First-principles data

La8Rh3Ir2 (C2/m) by r²SCAN => bulk modulus B 36 GPa
Cr<sub>6</sub>AlGe (Pm-3, no. 200) by r²SCAN => Ge 4p orbital occupancy per atom 3.1, centroid of the occupied Ge 4p PDOS (E<sub>F</sub> = 0) -4.13 eV
Rh<sub>2</sub>Ga<sub>2</sub>Ge (P-3m1, no. 164) by r²SCAN => imaginary dielectric function ε<sub>2</sub> (interband only) at 0.5 eV 37, imaginary dielectric function ε<sub>2</sub> (interband only) at 0.75 eV 21, imaginary dielectric function ε<sub>2</sub> (interband only) at 1 eV 7.0, imaginary dielectric function ε<sub>2</sub> (interband only) at 1.25 eV 4.1, imaginary dielectric function ε<sub>2</sub> (interband only) at 1.5 eV 5.7, imaginary dielectric function ε<sub>2</sub> (interband only) at 2 eV 19
Tl<sub>3</sub>InO<sub>3</sub> (P2<sub>1</sub>/m, no. 11) by r²SCAN+rVV10 => formation energy relative to the convex hull 0.0 meV atom⁻¹, cohesive energy (E<sub>coh</sub>) 3.74 eV/atom, D<sub>calc</sub> 9.87 g cm⁻³, spin-orbit-corrected formation energy per atom -1.074 eV/atom
Na3YPu2Se6 (C2/m) by r²SCAN+rVV10 shifted to the HSE06 gap => refractive index n (λ → ∞) 2.32, ion-clamped dielectric constant 5.36, refractive index n (λ = 589 nm) 2.48, long-wavelength birefringence 0.213, double refraction for 589 nm light 0.323, direct optical absorption onset E<sub>onset</sub> at 1 μm⁻¹ 2.49 eV
ScCr<sub>2</sub>VO<sub>6</sub> (R3, no. 146) by r²SCAN+U shifted to the HSE06 gap => refractive index n (λ → ∞) 2.19, ion-clamped dielectric constant 4.80, refractive index n (λ = 589 nm) 2.26, long-wavelength birefringence 0.023, double refraction for 589 nm light 0.022, Abbe no. 21
LaAgTe2 (P2/m) by r²SCAN+rVV10 => electron effective mass m* 0.44 mₑ
K<sub>3</sub>TeF (Pm-3m, no. 221) by r²SCAN with spin–orbit coupling => SO split-off energy 0.70 eV, valence-band spin splitting Δ<sub>v</sub> 0.00 meV, α (VB spin splitting) 0.00 eV Å, spin-splitting energy ΔE (CB) 0.00 meV, SOC-induced spin-splitting parameter α (conduction band) 0.00 eV Å
CaYPd4In2 (P-6m2) by r²SCAN => In 5p orbital occupancy per atom 2.2, centroid of the occupied In 5p PDOS (E<sub>F</sub> = 0) -2.77 eV
CoRh<sub>4</sub>Zn<sub>2</sub>Sn (P4/mmm, no. 123) by r²SCAN => unscreened Drude plasma energy 3.99 eV, smallest principal value of unscreened ħω_p 3.80 eV, energy of the lowest plasmon mode 15.50 eV, solar energy absorption of an opaque layer 42 %, visible light transmittance of a 10 nm film 20 %, hyperbolic bandwidth 0.00 eV
Sc<sub>4</sub>W<sub>2</sub>Ga<sub>3</sub>C<sub>3</sub> (C2/c, no. 15) by r²SCAN => density of electronic states at ε<sub>F</sub> 0.36 per eV per atom
BaIn<sub>2</sub>As<sub>2</sub> (P2/m, no. 10) by r²SCAN+rVV10 => stiffness coefficient c<sub>11</sub> 75.5 GPa, stiffness coefficient c<sub>12</sub> 39.2 GPa, stiffness coefficient c<sub>13</sub> 21.2 GPa, stiffness coefficient c<sub>22</sub> 94.2 GPa, stiffness coefficient c<sub>23</sub> 12.6 GPa, stiffness coefficient c<sub>33</sub> 105 GPa
La<sub>5</sub>FeAu<sub>2</sub> (Pbam, no. 55) by r²SCAN => N_5d(E<sub>F</sub>) of La in states/(eV·La atom) 0.94, N_4f(E<sub>F</sub>) of La in states/(eV·La atom) 0.096, N_3d(E<sub>F</sub>) of Fe in states/(eV·Fe atom) 0.29, N_5d(E<sub>F</sub>) of Au in states/(eV·Au atom) 0.062
Cu<sub>2</sub>ZnSnTe<sub>2</sub>Se<sub>2</sub> (Fmm2, no. 42) by r²SCAN+rVV10 => B/G 2.42, longitudinal elastic wave velocity (v<sub>l</sub>) 3.96 km s⁻¹, S-wave velocity V<sub>S</sub> 2.05 km s⁻¹, mean acoustic wave velocity 2.29 km s⁻¹, characteristic Debye temperature Θ 232 K, minimum lattice contribution to the thermal conductivity 0.52 W/(m K)
PtAl<sub>4</sub>B (I4<sub>1</sub>/amd, no. 141) by r²SCAN => density of electronic states at ε<sub>F</sub> 0.31 per eV per atom
SrDyIO<sub>6</sub> (P-31c, no. 163) by r²SCAN => hole effective mass m<sub>h</sub>* in the (001) plane 5.0 mₑ, hole effective mass along the c axis 10 mₑ
Sc<sub>5</sub>Mg<sub>2</sub>Pd<sub>2</sub>Pt (P4/mbm, no. 127) by r²SCAN => volume-normalized absorption cross section of a small nanosphere in water (400–700 nm) 25 μm²/μm³, volume-normalized absorption cross section of a small nanosphere in water (700–1350 nm) 6.0 μm²/μm³
TiCrAl (Amm2, no. 38) by r²SCAN => Ti 3d orbital occupancy per atom 2.8, centroid of the occupied Ti 3d PDOS (E<sub>F</sub> = 0) -1.28 eV, Cr 3d orbital occupancy per atom 5.1, centroid of the occupied Cr 3d PDOS (E<sub>F</sub> = 0) -1.98 eV, Al 3p orbital occupancy per atom 2.5, centroid of the occupied Al 3p PDOS (E<sub>F</sub> = 0) -3.09 eV
Fe2NiRuP2 (Pmc21) by r²SCAN => N_3d(E<sub>F</sub>) of Fe in states/(eV·Fe atom) 0.50, N_3d(E<sub>F</sub>) of Ni in states/(eV·Ni atom) 0.28, N_4d(E<sub>F</sub>) of Ru in states/(eV·Ru atom) 0.75, N_3p(E<sub>F</sub>) of P in states/(eV·P atom) 0.11
Ag5Au2Te4 (C2/m) by r²SCAN+rVV10 => ε′(633 nm) 12, imaginary part of the dielectric constant at a wavelength of 633 nm 6.2
CsBaVO4 (Pnma) by r²SCAN => m<sub>e</sub>*[100] 5.2 mₑ, electron effective mass along the c axis 12 mₑ, electron m* (∥ b) 20 mₑ
MgGe<sub>4</sub>V<sub>8</sub>O<sub>16</sub>F<sub>8</sub> (P1, no. 1) by HSE => largest absolute integrated magnetization in any V atomic sphere 2.01 μB
Hf<sub>6</sub>Al<sub>7</sub> (R-3m, no. 166) by r²SCAN => reflectance at 450 nm 54 %, reflectance at 550 nm 58 %, reflectance at 633 nm 61 %, reflectance at 650 nm 61 %
SrRu<sub>2</sub>Sn<sub>2</sub>B (P4/mmm, no. 123) by r²SCAN => ΔH<sub>f</sub> -0.39 eV/atom